Simulation summary

Crystal  Symmetry  Case  Theory  Remark  E$_{surf}$ [J/m2]
Pd$_{13}$Sn$_2$(010) surface  P$\bar{1}$  11.9 Å thick film  HSEsol  doubtful: it includes the strain energy of another functional's geometry  1.77
La3As2S  Immm  (100) surface, 8.5 Å film  DFT (PBEsol)  -  1.22
TiRu$_2$Al(110) surface  P4/mmm  6.4 Å thick film  r2SCAN meta-GGA  -  2.63
BaMgSi(010) surface  Pnma  11.9 Å thick film  MACE-MPA-0 (machine-learned potential)  -  0.68
ZrPd$_2$Cu(100) surface  I4/mmm  3.9 Å thick film  DFT (PBEsol)  -  2.12
Ir$_3$Co(100) surface  Imm2  6.7 Å thick film  r2SCAN meta-GGA  doubtful: it includes the strain energy of another functional's geometry  3.04
La$_3$Ni$_4$Si$_2$(010) surface  C2/m  8.0 Å thick film  HSE12  doubtful: it includes the strain energy of another functional's geometry  1.41
BaWN3  C2/m  (010) surface, 7.7 Å film  DFT (PBEsol)  -  0.73
ThCo2P2  P4/nmm  (100) surface, 6.0 Å film  HSE06 hybrid DFT  doubtful: it includes the strain energy of another functional's geometry  1.59
RhAu$_2$Zn$_3$(110) surface  P4/mmm  8.6 Å thick film  r2SCAN meta-GGA  -  1.23
Cd3Zn2Se2Te3  Imm2  (100) surface, 4.3 Å film  PBEsol+D3(BJ)  doubtful: it includes the strain energy of another functional's geometry  0.44
TaMoN$_2$(11$\bar{2}$0) surface  P$\bar{3}$m1  8.6 Å thick film  DFT-LDA  doubtful: it includes the strain energy of another functional's geometry  3.18
Mo$_2$Rh$_2$Pt$_5$(001) surface  C2/m  15.6 Å thick film  DFT (PBEsol)  -  3.19
ordered In$_{0.6}$Ga$_{0.4}$P(100) surface  I$\bar{4}$m2  6.0 Å thick film  r2SCAN meta-GGA  -  0.82
La$_2$IrAg(11$\bar{2}$0) surface  R$\bar{3}$m  6.3 Å thick film  SG4  doubtful: it includes the strain energy of another functional's geometry  1.03
ordered Cd$_{0.8}$Zn$_{0.2}$Se$_{0.4}$Te$_{0.6}$(11$\bar{2}$0) surface  R3m  8.8 Å thick film  Stillinger-Weber (force field)  -  0.65
NaAg$_2$Cl$_3$(100) surface  I4/mmm  9.7 Å thick film  DFT (PBEsol)  -  0.35
CrNi$_5$(101) surface  P4/mmm  9.5 Å thick film  HSE12  doubtful: it includes the strain energy of another functional's geometry  0.67
SrCuMnSe3  Cmcm  (110) surface, 11.2 Å film  DFT (PBEsol)  -  0.47
Zr2TaGe2  P4/mbm  (101) surface, 9.9 Å film  r2SCAN+SOC  doubtful: it includes the strain energy of another functional's geometry  2.30
Au$_{12}$Ge(001) surface  Im$\bar{3}$  7.7 Å thick film  r2SCAN meta-GGA  -  0.82
Si7C  I-42m  (100) surface, 5.2 Å film  HISS  doubtful: it includes the strain energy of another functional's geometry  1.81
MgCoAs  Pnma  (110) surface, 8.4 Å film  DFT (PBEsol)  -  1.52
Pd$_2$Au$_3$CuSn$_6$(110) surface  C2/m  4.1 Å thick film  vdW-DF-C09  doubtful: it includes the strain energy of another functional's geometry  1.03